Computed values

Cs2GeICl3 (space group Pnma) was studied in r²SCAN, where its formation energy equals -1.6 eV/atom. NaGdTaNbO7 (space group Imma) was studied in Meep, on r2SCAN with the gap of HSE06, where its wire-grid extinction ratio at 193 nm equals 32.3 dB and its wire-grid transmittance at 193 nm equals 27 %.